Q: What does DFT-HSE06 give for neutral Pd on the In site in La2Pd2In (space group P4/mbm, tetragonal) (30-atom supercell, elemental reference states) (remark: doubtful: it includes the strain energy of another functional's geometry)?
A: The formation energy is 0.24 eV.